PBEsol predicts that Li substituting for Ni (site 3 of 5) in CoPd2Ni5 (space group R3m) (20% Li) has a unit-cell parameter a of 2.570 Å, a lattice parameter c of 50.13 Å, an average bond length at the dopant site (12 nearest neighbors) of 2.585 Å and a volume change per atom of 2.669 %.